Relaxed structures from a DFT study of B on Al's site next to a vacancy of Al in AlN (P63mc)

They can include metastable forms, forms that only their symmetry keeps from distorting, and reference structures, such as a clean host or a free molecule. Many lattices were held, and may come from another functional. Learned potentials proposed many of the starting structures, and made any amorphous part.

A supercell with the defect (78 Al, 1 B and 80 N atoms, charge -1, net moment 2 μB), relaxed in HSE06:
159
Lattice="-12.4285 0 0 6.2142 -5.3817 9.9579 -1.5536 13.4542 0" pbc="T T T"
Al -12.417 1.742 0.004
Al -9.317 1.706 0.003
Al -3.11 1.794 0.001
Al -10.88 4.475 0.001
Al -4.65 4.486 0
Al -6.209 7.152 0
Al -10.904 9.878 0.018
Al -1.518 9.906 0.002
B -12.497 12.577 0.033
Al -3.067 12.583 0.01
N -10.896 -0.89 1.692
N -4.636 -0.892 1.909
N -1.549 -0.888 1.904
N -9.337 1.799 1.909
N -6.194 1.809 1.913
N -3.102 1.8 1.906
N -0.007 1.794 1.901
N -10.882 4.489 1.904
N -7.772 4.477 1.899
N -4.65 4.49 1.903
N -1.552 4.485 1.899
N -9.326 7.176 1.896
N -6.209 7.159 1.902
N -3.099 7.179 1.892
N -0.002 7.172 1.897
N -7.76 9.841 1.905
N -10.878 9.862 1.898
N -4.654 9.863 1.896
N -1.549 9.869 1.896
N -7.769 -0.897 2.122
Al -10.88 0.88 2.433
Al -7.726 11.635 2.449
Al -10.934 11.661 2.418
Al -1.543 11.672 2.438
Al -7.762 0.943 2.455
Al -4.656 0.897 2.49
Al -1.557 0.901 2.496
Al -9.329 3.588 2.485
Al -6.207 3.597 2.489
Al -3.105 3.59 2.496
Al -0.001 3.586 2.49
Al -10.876 6.28 2.493
Al -7.772 6.272 2.479
Al -4.649 6.28 2.49
Al -1.554 6.278 2.494
Al -9.315 8.971 2.49
Al -6.206 8.96 2.479
Al -3.104 8.971 2.489
Al -0.005 8.963 2.489
Al -4.65 11.657 2.488
N -9.344 -1.787 4.344
N -6.206 -1.804 4.379
N -3.099 -1.804 4.393
N 0.012 -1.787 4.352
N -7.765 0.909 4.38
N -4.656 0.898 4.396
N -1.557 0.896 4.396
N 1.55 0.881 4.353
N -9.323 3.593 4.394
N -6.211 3.601 4.4
N -3.11 3.592 4.398
N 0 3.586 4.39
N -7.773 6.279 4.379
N -4.652 6.283 4.388
N -1.555 6.281 4.391
N 1.554 6.281 4.393
N -9.321 8.97 4.393
N -6.21 8.968 4.376
N -3.105 8.967 4.389
N -0.001 8.967 4.38
Al -7.768 -0.898 4.937
Al -4.655 -0.902 4.974
Al -1.548 -0.906 4.975
Al 1.548 -0.897 4.979
Al -9.327 1.791 4.959
Al -6.211 1.799 4.972
Al -3.107 1.797 4.988
Al 0.002 1.789 4.971
Al -7.769 4.494 4.988
Al -4.658 4.499 4.996
Al -1.553 4.489 4.992
Al 1.549 4.487 4.986
Al -9.319 7.174 4.989
Al -6.215 7.177 4.955
Al -3.104 7.177 5.011
Al -0.004 7.176 4.992
Al -7.758 9.859 4.98
Al -4.662 9.853 4.997
Al -1.553 9.868 4.975
Al 1.549 9.87 4.964
N -6.223 7.178 6.832
N -6.203 -3.603 6.892
N -3.127 -3.613 6.893
N 0.003 -3.59 6.865
N 3.109 -3.584 6.865
N -7.766 -0.904 6.855
N -4.659 -0.902 6.876
N -1.556 -0.911 6.881
N 1.554 -0.899 6.873
N -6.213 1.798 6.875
N -3.109 1.799 6.889
N 0.002 1.786 6.872
N 3.106 1.797 6.869
N -7.765 4.505 6.899
N -4.664 4.511 6.906
N -1.557 4.479 6.876
N 1.551 4.486 6.885
N -9.309 7.171 6.894
N -3.118 7.167 6.909
N 0.003 7.18 6.877
Al -6.211 -1.805 7.461
Al -3.112 -1.823 7.483
Al -0.001 -1.809 7.484
Al 3.109 -1.795 7.463
Al -7.767 0.892 7.452
Al -4.661 0.892 7.466
Al -1.554 0.888 7.468
Al 1.555 0.896 7.468
Al -6.213 3.593 7.472
Al -3.106 3.604 7.477
Al -0.008 3.589 7.48
Al 3.109 3.597 7.468
Al -7.735 6.308 7.497
Al -4.691 6.327 7.488
Al 1.55 6.284 7.485
Al -6.215 8.922 7.506
Al -3.103 8.956 7.549
Al -0.005 8.969 7.472
Al 3.104 8.971 7.468
Al -1.558 6.281 7.552
N -4.687 -4.7 9.443
N 1.569 -4.479 9.37
N 4.657 -4.476 9.366
N -1.553 -4.344 9.361
N -6.205 -1.829 9.367
N -3.148 -1.821 9.379
N 0.021 -1.775 9.376
N 3.116 -1.793 9.364
N -4.666 0.892 9.368
N -1.564 0.884 9.371
N 1.573 0.898 9.366
N 4.666 0.885 9.357
N 0.019 3.544 9.376
N -6.218 3.576 9.37
N -3.131 3.614 9.377
N 3.136 3.614 9.368
N -1.4 6.184 9.359
N -5.131 6.286 9.383
N 1.623 6.286 9.378
N -7.624 6.383 9.435
Al -1.568 -0.934 9.949
Al 1.555 4.49 9.95
Al -0.006 7.165 9.95
Al -0.018 -3.61 9.954
Al 4.669 -0.912 9.955
Al -6.216 1.786 9.954
Al -3.114 1.802 9.952
Al 3.121 1.806 9.95
Al -1.538 4.499 9.953
